Calculated properties

Formula & Space group & Case & Functional & Remark & Result \\
\hline
MnAgIn2Se4 & I-42m & - & v2-sregTM & - & density of states within about 0.4 eV of the Fermi level 0.311 states/eV per atom; spin polarisation near the Fermi level -48.99 %; largest spin moment on one atom 4.034 μB \\
orthorhombic ordered BaTa$_{2.5}$Nb$_{1.5}$O$_6$ & No. 69 & - & r²SCAN & - & density of states within about 0.4 eV of the Fermi level 0.195 states/eV per atom; energy of mixing from BaNb4O6 and BaTa4O6 in the P4/mmm structure -5.986 meV/atom \\
hexagonal Hf$_4$C$_2$AsS & No. 187 & - & HSE06 & - & density of states within about 0.4 eV of the Fermi level 0.279 states/eV per atom \\
tetragonal intermetallic Zr$_3$Co$_2$Au & No. 123 & - & TM & doubtful: the cells may be in different spin or electronic states, so their differences needn't come from the stated change & density of states within about 0.4 eV of the Fermi level 0.862 states/eV per atom \\
trigonal palladium platinum antimonide (PdPtSb$_2$) & No. 164 & - & rMS-RPBEl & - & density of states within about 0.4 eV of the Fermi level 0.495 states/eV per atom \\
tetragonal calcium rhodium nitride (CaRhN) & No. 131 & manganese-for-rhodium substitution (Mn$_\text{Rh}$), substituted fraction x = 1/8 & HSE06 & - & density of states within about 0.4 eV of the Fermi level 0.215 states/eV per atom; spin polarisation near the Fermi level 1.34 %; net spin moment of the cell 2.858 μB; largest spin moment on one atom 3.520 μB \\
cubic intermetallic VW$_3$ & No. 225 & neutral antisite tungsten on the vanadium sublattice (W$_\text{V}$), simulation box of 32 atoms & OFR2 & - & density of states within about 0.4 eV of the Fermi level 0.437 states/eV per atom \\
Pt2Sn3 & P63/mmc & - & TM & - & density of states within about 0.4 eV of the Fermi level 0.318 states/eV per atom \\